Calculated properties

When the 102 O atoms in amorphous indium gallium zinc oxide with an atomic ratio of In:Ga:Zn = 2:3:1 (defect-free, quenched sample 4) is calculated with r2SCAN with semicore states (remark: such values missed their lab check; a learned potential made the glass), the mean absolute ¹⁷O quadrupolar coupling constant C_Q over all sites is 4.36 MHz, the mean absolute ¹⁷O quadrupolar coupling constant C_Q over the 72 sites coordinated by 3 metal atoms is 4.98 MHz and the mean absolute ¹⁷O quadrupolar coupling constant C_Q over the 29 sites coordinated by 4 metal atoms is 2.81 MHz.
When the 102 O atoms in amorphous Ga-Zn oxide (Ga:Zn = 5:1) (defect-free, quenched sample 5) is calculated with r2SCAN with semicore states (remark: such values missed their lab check; a learned potential made the glass), the mean absolute ¹⁷O quadrupolar coupling constant C_Q over all sites is 5.02 MHz, the mean absolute ¹⁷O quadrupolar coupling constant C_Q over the 89 sites coordinated by 3 metal atoms is 5.29 MHz and the mean absolute ¹⁷O quadrupolar coupling constant C_Q over the 11 sites coordinated by 4 metal atoms is 2.87 MHz.
When the 84 O atoms in a-Ga-Zn-O (cation ratio Ga:Zn = 1:2) (defect-free, quenched sample 7) is calculated with LAK on r2SCAN geometries (remark: such values missed their lab check; a learned potential made the glass), the mean absolute ¹⁷O quadrupolar coupling constant C_Q over all sites is 3.63 MHz, the mean absolute ¹⁷O quadrupolar coupling constant C_Q over the 48 sites coordinated by 3 metal atoms is 4.31 MHz and the mean absolute ¹⁷O quadrupolar coupling constant C_Q over the 36 sites coordinated by 4 metal atoms is 2.71 MHz.
When the 108 O atoms in a-In-Ga-O (cation ratio In:Ga = 1:5) (defect-free, quenched sample 7) is calculated with LAK on r2SCAN geometries (remark: such values missed their lab check; a learned potential made the glass), the mean absolute ¹⁷O quadrupolar coupling constant C_Q over all sites is 4.49 MHz, the mean absolute ¹⁷O quadrupolar coupling constant C_Q over the 89 sites coordinated by 3 metal atoms is 4.86 MHz and the mean absolute ¹⁷O quadrupolar coupling constant C_Q over the 19 sites coordinated by 4 metal atoms is 2.77 MHz.